First-principles data

With PBEsol, we obtain for a neutral Ga antisite on the La site (GaLa) in La-Ni-In-Ga compound La2Ni4InGa3 [#115] (30-atom cell, from the pure elements) a formation energy E_f of 2.90 eV.